aqueous conversion of [Hf(C4H4O4)(OH)2(H2O)2] (octahedral, singlet, ligand bound by 2 carboxyl O) to [Hf(C4H4O4)(OH)2(H2O)3] (pentagonal bipyramidal, singlet, ligand bound by 2 carboxyl O), balanced by liquid water; ligand, in any protonation state: succinate by LC-ωPBE-D3(BJ)/SMD//B3LYP-D4 with no outer waters (remark: not checked against measurements) -> standard Gibbs energy change at 25 °C 28.0 kJ/mol
added Pt atom in a-ZrB2, atom relaxed after insertion at the largest voids, unweighted mean over sites by r2SCAN meta-GGA (remark: a learned potential made the glass) -> QTAIM charge of Pt at the saddle point of the hop with the smallest migration barrier -1.26 e, volume assigned to platinum by Bader partitioning at the transition state of the lowest-activation-energy hop 21.3 Å3, Pt magmom at the transition state of the easiest hop 0 Bohr magnetons, d_min(Pt–X), X = any atom, at the lowest-energy-barrier saddle point 2.06 Å
a bilayer of SnSSe (Se-Sn-S from the bottom) on SnSSe (S-Sn-Se from the bottom) sliding from AbC AcB to AbC BaC stacking, sites lettered from the bottom, anions in capitals by r2SCAN+rVV10 (remark: this method missed its lab check) -> shear DW width (FK model) 3.86 nm
SnF4(001) facet, reaction Sn(NMe2)4* → Sn vacancy + Sn(NMe2)4(g) at a top Sn atom (originally bonded to 6 F), surface unit cell of 1.65 nm² by HSE06-D3(BJ)//r2SCAN+rVV10 (remark: not checked against measurements; a state may be metastable) -> energy cost of releasing the etch product from the surface into the gas phase 4.19 eV
In-Ga-Zn oxide (amorphous, 5:1:6 metal atomic ratio), O atom (bonded to 1 In, 1 Ga and 2 Zn; 3.39 Å from the defect) at interstitial H (charge +1; as a hydroxyl; nearest metals In at 2.4 Å, Zn at 2.5 Å, In at 2.6 Å, In at 2.7 Å and In at 3.0 Å) by r2SCAN meta-GGA (remark: not checked against measurements; a learned potential made the glass; without the cell's charged background, about 0.2 eV higher per unit of positive charge; with the core hole its sign may differ) -> initial-state O 1s binding energy relative to the average for oxygen in the defect-free film 0.33 eV, initial-state contribution to the O 1s binding energy shift, referenced to the same atom with no defect present 0.18 eV
3C-CSi in F-43m, cubic, substitutional Mo on the Si site (Mo_Si), 3C polytype, charge 0, spin 1, about Td symmetry, nucleus: Mo with 4 C at 2.03 Å, part of the defect and with the most spin by DD-PBE0 on HSE06 geometries (remark: not checked against measurements) -> ⁹⁵Mo quadrupolar coupling constant C_Q 0.00 MHz
α-quartz SiO2 in P3221, Mg on Si's site next to S on O's site, charge -1, spin 1/2, about C1 symmetry, nucleus: Mg with 3 O at 1.83 to 1.89 Å and 1 S at 2.53 Å, part of the defect, 2.53 Å from the atom with the most spin by PBEsol on HSE06 geometries (remark: the isotropic part lacks core polarization) -> A_iso(²⁵Mg) 1.40 MHz, b(²⁵Mg) = (A∥ − a)/2 -0.11 MHz
La,H-codoped monoclinic Hf0.5Zr0.5O2 (P21/c) with La on 3.12% of cation sites and H on 1.56% of anion sites, zero external stress, random alloy modelled by one Zr16Hf15LaO63H SQS by r2SCAN+rVV10 -> tr(ε^S)/3 (static, relative) 18.9, lowest principal static κ at fixed strain 15.6, middle principal static relative permittivity at fixed strain 19.8, largest principal static ε_r at constant strain 21.3
amorphous indium gallium oxide with an atomic In:Ga ratio of 3:1, In atom (bonded to 6 O at 2.09 to 2.36 Å), quenched structure 8, no defects by r2SCAN with semicore states (remark: such values missed their lab check, which had only other elements; a learned potential made the glass) -> C_Q(¹¹⁵In) -227 MHz
a single Ta adatom on Au(111) under 3% of biaxial compression by transition-state theory on RPBE (remark: not checked against measurements; a lower route may have been missed; a lower site may have been missed; the adatom is metastable, as it's lower once it enters or rearranges the surface; functionals disagree on its spin; the prefactor is assumed, and may be tenfold off) -> rate constant k_hop(25 °C) per path, easiest direction 2.1 s⁻¹, rate constant k_hop(100 °C) per path, easiest direction 840 s⁻¹, rate constant k_hop(250 °C) per path, easiest direction 850000 s⁻¹, rate constant k_hop(400 °C) per path, easiest direction 4.2e+07 s⁻¹
SiH3Cl on Ni/Si-terminated NiSi(111) with 1.3 iPr-amd nm⁻² preadsorbed, 1.54 nm² cell, iPr-amd: N,N'-diisopropylacetamidinate by rev-vdW-DF2 (remark: this method missed its lab check on clean surfaces; an adsorbed state may be short-lived) -> binding energy to the surface (negative if bound) -0.48 eV
outward migration of carbon at Ti(0001), 1.9 C/nm², most stable site at 2.15–4.3 Å depth → most stable site at depth ≤ 2.15 Å by rev-vdW-DF2 + harmonic transition-state theory (remark: this method missed its lab check; magnetic, but relaxed without spin; a whole plane shifted sideways, so it may depend on the slab's size) -> log10 k (k in s⁻¹) at 200 °C -3.9, log10 k (k in s⁻¹) at 300 °C -0.9, log10 k (k in s⁻¹) at 400 °C 1.2
GaN(0001) with OH (θ = 0.75) and H2O (θ = 0.25) coadsorbed on separate surface Ga atoms, etch step *Ga + *OH + HF(g) + HF(g) → *Ga-F + HF(g) + H2O(g) (HF turning OH into H2O, with a second HF as the proton's relay), surface unit cell of 1.05 nm² by rev-vdW-DF2//r2SCAN+rVV10 (remark: not checked against measurements; a higher saddle may lie on the way; the polar slab has an unscreened field; the saddle covers only a later part of the step; the saddle may be that of another motion; the surface is metastable, as it has a lower form) -> E_a (relative to an intermediate) 0.46 eV, TS energy relative to separated reactants -1.02 eV, maximum energy climb along the path through desorption, from any state to a later one 1.22 eV
Ba-doped monoclinic Hf0.75Zr0.25O2 (P21/c) with Ba on 6.25% of cation sites and charge-compensating vacancies on 3.12% of O sites, zero external stress, random alloy modelled by one Hf23Zr7Ba2O62 SQS by DFT-LDA (remark: not checked against measurements) -> average ion-clamped dielectric constant ε_∞ 5.03
monoclinic HfO2 in P21/c, interstitial Ni, net spin 0 μB at charge 0 and 1 μB at charge -1 by HSE06 hybrid DFT (remark: one charge is never the lowest (negative U); such barriers missed their lab check, and real ones can be far lower) -> classical e⁻ capture barrier (CCD curve crossing, q_initial = 0) 0.11 eV
gaseous SeH(OSiMe3), name: hydrido(trimethylsiloxo)selenium by ωB97M-V//ωB97X-D3(BJ) (remark: not checked against measurements; spin-contaminated) -> E(neutral) − E(anion) at the anion's equilibrium geometry 2.91 eV
interstitial O near the interface of SiO2 on the polar faces of 4H-SiC, 0.4 Å into the amorphous SiO2 from interface 2, the C face, (000-1), of 4H-SiC against SiO2, bonded to 1 C + 1 Si at charge +1, bonded to 3 Si at charge -2 by HISS (remark: one site in one model; one charge is only metastable; the same calculation in HSE06 missed its lab check) -> defect level (+1/0) above E_V of 4H-SiC -1.03 eV, defect level (0/-1) above E_V of 4H-SiC 4.13 eV, defect level (0/-2) above E_V of 4H-SiC 3.69 eV
polar o-HfO2 with 6.25% of the cations replaced by Sc and 1.56% of the O sites left vacant as compensation, (111) film, +3% biaxial strain, Hf30Sc2O63 SQS cell, homogeneous polarization switching via Pbcm with O crossing the cation planes by r2SCAN meta-GGA (remark: not checked against measurements) -> switching barrier E_b 194.9 meV per formula unit, relative energy of the reversed state (initial state = 0, dopants not redistributed) -4.9 meV per formula unit, ferroelectric polarization P_s along c, half of the total reversal 2P_s 76.6 μC/cm²
AlN, Sc-vacancy pair (Sc_Al–v_Al), defect charge -1, total spin 1, approximate point group Cs by HSE06 hybrid DFT -> sum of Al atomic spin populations 0.01 electrons, sum of N atomic spin populations 1.98 electrons, sum of Sc atomic spin populations 0.00 electrons
In-Ga-Zn oxide (amorphous, 3:1:1 metal atomic ratio), O atom (bonded to 2 In and 1 Zn; 3.52 Å from the defect) at an O vacancy holding one H (charge -1; as H on metal; the missing O was bonded to 2 In and 2 Zn; nearest metals Zn at 1.8 Å, Zn at 1.9 Å, In at 2.1 Å, In at 2.6 Å and Zn at 3.7 Å) by r2SCAN meta-GGA (remark: such values missed their lab check; a learned potential made the glass; it may ionize in a larger cell; metals trap two of the electrons, and in HSE06 such forms are almost never as stable as charge +1) -> ¹⁷O quadrupole coupling C_Q (eQV_zz/h) 4.56 MHz, asymmetry η_Q of the quadrupole coupling tensor 0.47
polar orthorhombic (Pca21) HfO2 with N on 1.56% of the anion sites and H on 1.56% of the anion sites, stress-free, Hf32O62NH cell, single domain, axis 1 the long one and 3 along the polarization as counted from fluorite by r2SCAN meta-GGA (remark: not checked against measurements) -> piezoelectric constant e33 -1.08 C m⁻², piezoelectric constant e31 -1.73 C m⁻², piezoelectric constant e32 -1.42 C m⁻², piezoelectric constant e15 -0.28 C m⁻², piezoelectric constant e24 0.59 C m⁻²
Si in Fd-3m, cubic, substitutional Pd on the Si site at a perfect 60° dislocation, Burgers vector 1/2⟨110⟩, line along ⟨110⟩, glide plane (111), core structure: glide set, with a 5/7 ring and its core atoms paired along the line, one defect per 15.4 Å of line by r2SCAN meta-GGA (remark: this method missed its lab check; the clean dislocation would itself be charged) -> segregation energy to the dislocation for charge state 0, sign chosen so that positive means attraction 1.93 eV
layer of adsorbed CH2CHCH2 on aluminum-terminated NiAl (100), 1.0 nm² surface supercell by rev-vdW-DF2 (remark: not checked against measurements) -> average formation energy per adsorbate at a coverage of 1.0 nm⁻², relative to gas-phase CH4 and H2 1.32 eV, average formation energy per adsorbate at a coverage of 2.0 nm⁻², relative to gas-phase CH4 and H2 1.38 eV, average formation energy per adsorbate at a coverage of 3.0 nm⁻², relative to gas-phase CH4 and H2 1.46 eV, average formation energy per adsorbate at a coverage of 4.0 nm⁻², relative to gas-phase CH4 and H2 1.54 eV, average formation energy per adsorbate at a coverage of 5.0 nm⁻², relative to gas-phase CH4 and H2 1.92 eV, average formation energy per adsorbate at a coverage of 6.0 nm⁻², relative to gas-phase CH4 and H2 2.28 eV
ferroelectric LiTaO3 in R3c, Sc on Ta's site, in the growth that favours it most, with chemical potentials relative to the elements of -8.01 eV for Sc and -8.51 eV for Ta by r2SCAN with HSE06 band edges + a polaron self-interaction correction (remark: not checked against measurements) -> charge-state -1 formation energy (E_F at the VB maximum) 4.76 eV